Calculated properties

We ran r²SCAN on a Si-on-Hf antisite (Si_Hf) in hafnon (hafnium silicate) (charge state 0) (remark: such values missed their lab check) and found that its O 1s binding-energy shift from the defect-free crystal in the initial-state approximation (average of 2 atoms 1.8 Å from the defect center, 3rd highest shift of 3 distinct groups at that distance) is 0.63 eV, its initial-state O 1s core-level binding energy shift relative to the pristine crystal for an atom 1.8 Å from the defect center (2nd highest value among 3 inequivalent site types at that distance) is 0.71 eV, its initial-state O 1s BE shift vs. pristine bulk (one atom at 1.8 Å from the defect center, highest-valued of 3 distinct environments there) is 0.95 eV, its O 1s EB(defective) − EB(pristine) in the initial-state picture for an atom 1.9 Å from the defect centre is 0.62 eV, its O 1s EB(defective) − EB(pristine) in the initial-state picture for an atom 2.4 Å from the defect centre is -0.50 eV and its O 1s binding-energy shift from the defect-free crystal in the initial-state approximation (average of 2 atoms 3.0 Å from the defect center) is -0.94 eV. When tetragonal TiIr (at the r2SCAN equilibrium geometry) is calculated with r2SCAN with spin–orbit coupling (remark: the lattice has imaginary phonons at 295 K in one or more functionals), the ballistic conductance per unit area across the (001) plane is 1.18 ×10¹⁵ S/m², the ballistic conductance per unit area across the (100) plane is 0.931 ×10¹⁵ S/m², the ballistic conductance per unit area across the (110) plane is 0.947 ×10¹⁵ S/m², the ballistic conductance per unit area across the (101) plane is 1.15 ×10¹⁵ S/m² and the ballistic conductance per unit area across the (111) plane is 1.11 ×10¹⁵ S/m².